ZrTa7 (space group #123); PET-OMat-S (machine-learned potential); elastic tensor component C44: 32.04 GPa; polycrystalline Poisson's ratio ν (Hill average): 0.419; polycrystalline longitudinal elastic wave velocity vl: 3.635 km/s; polycrystalline shear wave velocity: 1.358 km/s; Debye temperature (elastic): 172.7 K
Y4Rh3Pd (space group #123); PET-OMat-S (machine-learned potential); elastic tensor component C44: 34.64 GPa; polycrystalline Poisson's ratio ν (Hill average): 0.341; polycrystalline longitudinal elastic wave velocity vl: 4.366 km/s; polycrystalline shear wave velocity: 2.146 km/s; Debye temperature (elastic): 261.8 K
GaGeSb (space group #164); PET-OMAD-S (machine-learned potential); elastic tensor component C44: 22.25 GPa; polycrystalline Poisson's ratio ν (Hill average): 0.281; empirical Vickers hardness estimate: 3.812 GPa; polycrystalline longitudinal elastic wave velocity vl: 3.897 km/s; polycrystalline shear wave velocity: 2.152 km/s; Debye temperature (elastic): 238.5 K
BaTiP2 (space group R-3m); PET-OMat-S (machine-learned potential); elastic tensor component C44: 54.57 GPa; polycrystalline Poisson's ratio ν (Hill average): 0.264; polycrystalline longitudinal elastic wave velocity vl: 5.212 km/s; polycrystalline shear wave velocity: 2.950 km/s; Debye temperature (elastic): 343.5 K